LaIn₃As₂ (space group P3̄m1, No. 164) | r²SCAN | power reflection coefficient at 589 nm: 66.78 % | index of refraction at 589 nm: 1.976 | extinction coefficient κ (λ = 589 nm): 3.865 | index of refraction at 193 nm: 0.740 | extinction coefficient κ (λ = 193 nm): 2.138
ScGeIO₆ (space group P312, No. 149) | r²SCAN (remark: doubtful: two programs disagree under PBEsol) | power reflection coefficient at 589 nm: 19.29 % | index of refraction at 589 nm: 2.541 | extinction coefficient κ (λ = 589 nm): 0.237 | index of refraction at 193 nm: 2.200
Ga₂Pd₂RhIrHf₂ (space group P4̄m2, No. 115) | r²SCAN | power reflection coefficient at 589 nm: 36.38 % | index of refraction at 589 nm: 2.831 | extinction coefficient κ (λ = 589 nm): 1.767 | index of refraction at 193 nm: 1.723 | extinction coefficient κ (λ = 193 nm): 2.468
GaV₃C (space group Cmcm, No. 63) | r²SCAN (remark: doubtful: two programs disagree under PBEsol) | power reflection coefficient at 589 nm: 52.69 % | extinction coefficient κ (λ = 589 nm): 3.062 | extinction coefficient κ (λ = 193 nm): 2.335
cubic perovskite lead hafnate | G0W0+BSE (remark: doubtful: the result may have an error that comes from the set-up or the analysis) | power reflection coefficient at 589 nm: 22.97 % | index of refraction at 589 nm: 2.841
NbFeLaBaO₆ (space group I4̄, No. 82) | PBEsol | power reflection coefficient at 589 nm: 18.94 % | index of refraction at 589 nm: 2.474 | extinction coefficient κ (λ = 589 nm): 0.374 | index of refraction at 193 nm: 2.075 | extinction coefficient κ (λ = 193 nm): 0.996
MgGa2Te4 (space group I422), at 6 GPa | r²SCAN | power reflection coefficient at 589 nm: 42.22 % | index of refraction at 589 nm: 4.420 | extinction coefficient κ (λ = 589 nm): 1.107 | index of refraction at 193 nm: 1.422 | extinction coefficient κ (λ = 193 nm): 2.586
Al₂ScP₆ (space group P6/mmm, No. 191) | r²SCAN | power reflection coefficient at 589 nm: 53.68 % | index of refraction at 589 nm: 3.947 | extinction coefficient κ (λ = 589 nm): 3.100 | index of refraction at 193 nm: 1.123 | extinction coefficient κ (λ = 193 nm): 2.345
LiMnAsO (space group Pmma) | PBEsol | power reflection coefficient at 589 nm: 42.23 % | index of refraction at 589 nm: 3.267 | extinction coefficient κ (λ = 589 nm): 2.101 | index of refraction at 193 nm: 1.452 | extinction coefficient κ (λ = 193 nm): 1.568
GeHfO₃ (space group Pm3̄m, No. 221) | HSE06+BSE | power reflection coefficient at 589 nm: 25.17 % | index of refraction at 589 nm: 3.014
AsO2 (space group Im-3m) | r2SCAN+D4 | power reflection coefficient at 589 nm: 54.69 % | index of refraction at 589 nm: 1.360 | extinction coefficient κ (λ = 589 nm): 2.537 | index of refraction at 193 nm: 2.190 | extinction coefficient κ (λ = 193 nm): 0.714
CuZn₃Hg₂Mg₂S₈ (space group Pm, No. 6), in the Mg₂Hg₂Zn₃CdS₈ lattice | r²SCAN | power reflection coefficient at 589 nm: 16.11 % | index of refraction at 589 nm: 2.308 | extinction coefficient κ (λ = 589 nm): 0.249 | index of refraction at 193 nm: 2.560 | extinction coefficient κ (λ = 193 nm): 1.322
Al₄NiCoIr₂ (space group P4/mmm, No. 123) | PBEsol | power reflection coefficient at 589 nm: 46.42 % | index of refraction at 589 nm: 2.689 | extinction coefficient κ (λ = 589 nm): 2.543 | index of refraction at 193 nm: 2.436 | extinction coefficient κ (λ = 193 nm): 1.953
PbPd₇Sb₂ (space group Fmmm, No. 69) | r2SCAN-L | power reflection coefficient at 589 nm: 60.67 % | index of refraction at 589 nm: 2.273 | extinction coefficient κ (λ = 589 nm): 3.522 | index of refraction at 193 nm: 1.239 | extinction coefficient κ (λ = 193 nm): 1.617
PdCo₃Fe₄B₄ (space group Amm2, No. 38) | r²SCAN | power reflection coefficient at 589 nm: 54.39 % | index of refraction at 589 nm: 3.424 | extinction coefficient κ (λ = 589 nm): 3.234 | index of refraction at 193 nm: 1.642 | extinction coefficient κ (λ = 193 nm): 1.948
CoLiN (space group Pmn2₁, No. 31) | r²SCAN | power reflection coefficient at 589 nm: 53.55 % | index of refraction at 589 nm: 3.173 | extinction coefficient κ (λ = 589 nm): 3.148 | index of refraction at 193 nm: 1.717 | extinction coefficient κ (λ = 193 nm): 1.472
Cu₃CdO₄ (space group Pm3̄n, No. 223) | PBEsol | power reflection coefficient at 589 nm: 23.71 % | index of refraction at 589 nm: 1.696 | extinction coefficient κ (λ = 589 nm): 1.275 | index of refraction at 193 nm: 1.366 | extinction coefficient κ (λ = 193 nm): 1.295
Nb2Ru (space group I4/mmm) | SCAN+rVV10 | power reflection coefficient at 589 nm: 58.27 % | index of refraction at 589 nm: 4.431 | extinction coefficient κ (λ = 589 nm): 3.602 | index of refraction at 193 nm: 1.070 | extinction coefficient κ (λ = 193 nm): 3.015
Al₂IrCo (space group I4/mmm, No. 139) | r²SCAN | power reflection coefficient at 589 nm: 51.06 % | index of refraction at 589 nm: 2.703 | extinction coefficient κ (λ = 589 nm): 2.895 | index of refraction at 193 nm: 2.705 | extinction coefficient κ (λ = 193 nm): 1.567
SnGe₃Se₃Te (space group Amm2, No. 38), -1% (100) biaxial strain | LDA | power reflection coefficient at 589 nm: 72.13 % | index of refraction at 589 nm: 4.115 | extinction coefficient κ (λ = 589 nm): 5.736 | index of refraction at 193 nm: 1.359 | extinction coefficient κ (λ = 193 nm): 1.949
Ni3Sn-type InTi₃ | PBEsol | power reflection coefficient at 589 nm: 51.20 % | index of refraction at 589 nm: 3.172 | extinction coefficient κ (λ = 589 nm): 2.932 | index of refraction at 193 nm: 1.795 | extinction coefficient κ (λ = 193 nm): 2.294
GaCdTiMg (space group Pmmm, No. 47), -1.5% (010) biaxial strain | PBEsol | power reflection coefficient at 589 nm: 48.30 % | index of refraction at 589 nm: 3.217 | extinction coefficient κ (λ = 589 nm): 2.666 | index of refraction at 193 nm: 0.624 | extinction coefficient κ (λ = 193 nm): 2.477
InCuPd₂ (space group P4/mmm, No. 123) | r²SCAN | power reflection coefficient at 589 nm: 61.32 % | index of refraction at 589 nm: 2.250 | extinction coefficient κ (λ = 589 nm): 3.564 | index of refraction at 193 nm: 1.367 | extinction coefficient κ (λ = 193 nm): 1.589
CaIrPd (space group Imma), on the lattice of CaIrNi | r²SCAN | power reflection coefficient at 589 nm: 66.41 % | index of refraction at 589 nm: 2.489 | extinction coefficient κ (λ = 589 nm): 4.179 | index of refraction at 193 nm: 1.188 | extinction coefficient κ (λ = 193 nm): 1.583